Within r2SCAN meta-GGA, MoAs2 (C2/m, monoclinic) is found to have a mean distance from the Mo site to its 11 nearest neighbours of 2.802 Å.